According to PBEsol, Pt at the (10-11)[1-210] symmetric tilt grain boundary of hcp Ru (area per solute atom of 0.66 nm²) (remark: only its sign in r2SCAN was checked against measurements) has a Δ(2γ_int) per solute atom in the Rice-Wang model, solute at its most stable site on either fracture surface (negative = embrittling) of -0.77 eV.
According to RPBE, Au-doped Σ3 (112)[1-10] symmetric tilt grain boundary of fcc Cu (area per solute atom of 0.63 nm²) (remark: only its sign in r2SCAN was checked against measurements) has a Δ(2γ_int) per solute atom in the Rice-Wang model, solute at its most stable site on either fracture surface (negative = embrittling) of -0.39 eV.